Crystal; Space group; System; Method; Result; lab value
D019 La₃Al; -; -; r2SCAN; average volume per atom 31 Å^3/atom; -
K₄CdP₂; R3̄m; temperature: 300; Boltzmann equation in r2SCAN+rVV10; mean phonon thermal conductivity κph at 300 K calculated using r2SCAN with van der Waals corrections 1.51 W/m-K; -
L10 PtCd; -; -; PBEsol; "λep⟨(ħω)²⟩ 22 meV²; logarithmic average phonon frequency ω_log 10.0 meV"; -
MgSnF₆; Fm3̄m; -; PBEsol; ΔHf -2.9 eV atom⁻¹; -
NaZnSb; P4/nmm; -; r2SCAN; net magnetization 0.0 μB/atom; -
marcasite-type OsP₂; -; -; r2SCAN; "lattice thermal conductivity along the most conductive direction at 300 K (BTE, r2SCAN) 40.38 W/m-K; phonon mean free path at 50% cumulative lattice thermal conductivity at 300 K (BTE, r2SCAN) 172.6 nm; isotopically pure average lattice thermal conductivity at 300 K (r2SCAN, BTE) 39.80 W/m-K"; -
Rb₂GeF₆; P3̄m1; gap: HSE06, wavelength: 589, thickness: 500; r2SCAN with independent particles and HSE06's gap, at long wavelengths; "long-wavelength refractive index (IPA) 1.44; long-wavelength birefringence in the independent-particle approximation 0.010"; Rb2GeF6 (phase not stated): refractive index 1.3961 (at 589 nm, middle principal value)
L10 PtZn; P4/mmm; -; PBEsol; "logarithmic average phonon frequency ω_log 12.1 meV; λep⟨(ħω)²⟩ 33 meV²"; -